DFT results

With RPBE//rev-vdW-DF2, we obtain for CHC(C)O* → CCO* + CH* on Al/Ru-terminated RuAl(110) (remark: not checked against measurements) a reaction energy (each species adsorbed separately) of -0.87 eV.
With LAK on r2SCAN geometries, we obtain for a Ga atom (bonded to 4 O; 3.47 Å from the defect) at interstitial H (charge +1; as a hydroxyl; nearest metals Ga at 2.4 Å, Zn at 2.5 Å, In at 2.6 Å, In at 2.8 Å and Zn at 3.4 Å) in In-Ga-Zn oxide (amorphous, 1:4:1 metal atomic ratio) (remark: such values missed their lab check; a learned potential made the glass) a quadrupole coupling C_Q of ⁷¹Ga of 18.6 MHz.
With HSE06 on r2SCAN geometries, we obtain for an In atom (neighbours O at 2.05, 2.16, 2.23 and 2.23 Å; H at 1.87 Å; nearest metal Zn at 3.13 Å; 1.87 Å from the defect) at an O vacancy with one H 3.6 Å away (charge -1; as H on metal; the missing O was bonded to 3 In and 1 Ga; the metals nearest to the vacant site are Zn at 1.5 Å, Ga at 1.6 Å, In at 2.5 Å, Zn at 2.8 Å and Zn at 3.5 Å) in In-Ga-Zn oxide (amorphous, 3:1:2 metal atomic ratio) (remark: such values missed their lab check, which had only other elements; a learned potential made the glass; it may ionize in a larger cell; metals trap two of the electrons, and in HSE06 such forms are almost never as stable as charge +1; the sign means little, as η is near 1) a quadrupole coupling C_Q of ¹¹⁵In of -141 MHz and a field-gradient asymmetry η of 0.90.
Calculations on a nearest-neighbor Sc_{Hf}–H_{i} pair in ferroelectric orthorhombic hafnium dioxide (charge -1, spin 1/2, about C1 symmetry, nucleus: Hf with 7 O at 2.04 to 2.26 Å, 2.6 Å from the atom with the most spin) with PBEsol on HSE06 geometries (remark: this charge is never the stable one; the electron may be partly the host's own) yield a net spin on the atom (in its Voronoi cell) of 0.169 electrons.
Calculations on an O atom (bonded to 3 In and 1 Ga; 2.47 Å from the defect) at interstitial H (charge +1; as a hydroxyl; nearest metals Ga at 2.5 Å, In at 2.5 Å, In at 2.6 Å, In at 2.6 Å and In at 3.1 Å) in amorphous In-Ga oxide (In:Ga = 3:1) with LAK on r2SCAN geometries (remark: such values missed their lab check; a learned potential made the glass) yield a quadrupole coupling C_Q of ¹⁷O of -2.61 MHz.
Calculations on an O atom (bonded to 2 In and 1 Ga; 3.72 Å from the defect) at an O vacancy holding two H (charge +2; as one H on metal and a hydroxyl; the missing O was bonded to 3 In; nearest metals In at 2.1 Å, In at 2.1 Å, In at 2.2 Å, In at 3.0 Å and In at 3.5 Å) in amorphous In-Ga-Zn oxide (In:Ga:Zn = 4:1:1) with HSE06 on r2SCAN geometries (remark: such values missed their lab check; a learned potential made the glass; the structure isn't a minimum in HSE06) yield a quadrupole coupling C_Q of ¹⁷O of 5.13 MHz.
With rev-vdW-DF2//r2SCAN+rVV10, we obtain for the reaction H2O → OH* + H* (dissociative adsorption) on bare monoclinic WO3(001) (1.08 nm² cell) (remark: not checked against measurements) an adsorption energy before reaction (negative if bound) of -1.06 eV, a reaction energy (from the separated reactants to the product) of 0.10 eV and a reaction energy (from the separated reactants to the product, at the best site found) of -0.12 eV.
With RPBE on r2SCAN geometries, we obtain for an extra Ta atom in amorphous Ru46W28N26 (relaxed from the largest voids, mean over sites) (remark: not checked against measurements; a learned potential made the glass; the glass settled further at some sites) a solution energy (against bulk Ta) of -0.66 eV.
Calculations on a single Fe adatom at a close-packed step of Pt(100) with transition-state theory on PBEsol with r2SCAN+rVV10's prefactor (remark: the same calculation in r2SCAN+rVV10 missed its lab check on barriers) yield a rate per path of hopping along the step's foot (25 °C) of 0.016 s⁻¹, a rate per path of hopping along the step's foot (100 °C) of 13 s⁻¹, a rate per path of hopping along the step's foot (250 °C) of 29000 s⁻¹ and a rate per path of hopping along the step's foot (400 °C) of 2.1e+06 s⁻¹.
With HSE06, we obtain for interstitial B near the interface of HfO2/SiO2 on Si(001) (model 2) (0.0 Å into the amorphous SiO2 from interface 3, the second interface of SiO2 with HfO2, bonded to 2 O at charge +3, bonded to 2 Hf + 1 O at charge -1) (remark: one site in one model; one charge is only metastable; includes a wider rearrangement of the stack; the defect moves or rebonds away from this site; not converged with the cell's size; its depth differs with its charge; this method missed its lab check; includes rebonding) a vertical level above valence band of Si (charge +2 to +1) of 1.70 eV, a relaxation energy after the vertical transition (charge +2 to +1) of 3.42 eV and a mass-weighted displacement ΔQ between the charge states (+2/+1) of 25.0 amu^½ Å.
With r2SCAN ΔSCF on r2SCAN+rVV10 geometries, we obtain for a surface Ge atom (bonded to 3 Ge, and to N of the adsorbate; 0.6 Å below the adsorbate-free surface's top heavy atom; one of 2 alike) beside intact adsorbed Zr(NMe2)4 on unpassivated germanium (100) in the p(2×2) tilted-dimer structure (coverage 0.78 per nm²) (remark: its lab check passed, but had no case like this; a 3p hole stands in for the 3d one) a core-level Ge 3d5/2 binding energy (from the vacuum level of the adsorbate-free surface, calibrated to one measured line) of 34.02 eV, a core-level Ge 3d5/2 binding-energy shift (relative to the substrate's own line) of 0.22 eV, an initial-state part of the Ge 3d5/2 shift (relative to the substrate's own line) of 0.07 eV and a final-state (screening) part of the Ge 3d5/2 shift (relative to the substrate's own line) of 0.15 eV.
Calculations on a nearest-neighbor Si_{Hf}–H_{i} pair in hafnium(IV) silicate [I41/amd] (charge +2, spin 1/2, about C1 symmetry, nucleus: H with 1 O at 0.98 Å, part of the defect, 2.79 Å from the atom with the most spin) with DD-PBE0 on HSE06 geometries yield an isotropic ¹H hyperfine coupling a of 0.09 MHz, an axial ¹H hyperfine coupling b (A∥ = a + 2b) of 2.75 MHz and a net spin on the atom (in its Voronoi cell) of -0.001 electrons.
Calculations on HNMe2 adsorbed on fluorinated bixbyite Y2O3(111), with 9.3 F per nm² (coverage 0.52 per nm², intact) with RPBE-D3//r2SCAN+rVV10 (remark: not checked against measurements; one of several forms of this termination) yield an adsorption energy (negative if bound) of -0.99 eV.
Calculations on an O atom (bonded to 3 In and 1 Zn; 3.15 Å from the defect) at an O vacancy with one H 2.1 Å away (charge -1; as H on metal; the missing O was bonded to 3 In; the metals nearest to the vacant site are In at 1.7 Å, In at 1.8 Å, In at 2.2 Å, In at 3.6 Å and In at 3.9 Å) in amorphous In-Zn oxide (In:Zn = 5:1) with r2SCAN (remark: such values missed their lab check; a learned potential made the glass; the structure isn't a minimum in HSE06; metals trap two of the electrons, and in HSE06 such forms are almost never as stable as charge +1) yield a quadrupole coupling C_Q of ¹⁷O of -0.69 MHz and a field-gradient asymmetry η of 0.59.
With r2SCAN, we obtain for a Zn atom (bonded to 4 O; 2.88 Å from the defect) at interstitial H (charge +1; as a hydroxyl; nearest metals Zn at 2.5 Å, In at 2.6 Å, In at 2.7 Å, Zn at 2.9 Å and In at 3.1 Å) in amorphous In-Ga-Zn oxide (In:Ga:Zn = 2:1:2) (remark: not checked against measurements; a learned potential made the glass; without the cell's charged background, about 0.2 eV higher per unit of positive charge; with the core hole its sign may differ) an initial-state Zn 1s binding-energy shift (relative to its element's mean in the defect-free film) of -0.15 eV and an initial-state Zn 1s binding-energy shift (relative to the same atom without the defect) of -0.11 eV.
Calculations on a free-standing (100) slab of nonpolar orthorhombic (Pbcn) Hf0.5Zr0.5O2 with 6 cation layers (indexed on a 4.9 × 5.7 × 5.2 Å cell, Hf and Zr in alternate planes, bare) with HSE06 on r2SCAN+rVV10 geometries (remark: not checked against measurements; it may have no barrier to the lower form; only metastable) yield a surface energy (mean of both faces) of 1.88 J/m², an energy relative to the bulk monoclinic (P21/c) phase of 664.3 meV per cation and a magnitude of the difference between its faces' vacuum levels of 0.00 eV.